When a random O atom in low-density a-InGaZnO4 (ρ = 5.53 g/cm³) (pristine) is calculated with r2SCAN with a full core hole (remark: such values missed their lab check; a learned potential made the glass), the site-averaged O K-edge XANES onset energy (10 sites with 1 In, 1 Ga, and 1 Zn nearest neighbors, 0.25 Mb cross-section criterion, 1 eV broadening, energy scale aligned with the measured ZnO peak) is 531.83 eV, the site-averaged O K-edge XANES onset energy (4 sites with 1 In, 1 Ga, and 2 Zn nearest neighbors, 0.25 Mb cross-section criterion, 1 eV broadening, energy scale aligned with the measured ZnO peak) is 532.42 eV, the centroid of the O K-edge X-ray absorption spectrum between 528 and 548 eV, broadened by 1 eV, aligned to the experimental peak of ZnO and averaged over 64 sites is 538.55 eV, the center of gravity of the O K-edge absorption spectrum between 528 and 548 eV (broadened by 1 eV, calibrated against the measured peak of ZnO, lowest of 64 sites) is 538.07 eV, the highest of 64 site-resolved oxygen K-edge absorption centroids (taken from 528 to 548 eV, spectra broadened by 1 eV and calibrated to the experimental ZnO peak) is 539.01 eV and the 1σ width of the distribution of O K-edge spectral centroids over 64 absorbing sites is 0.21 eV.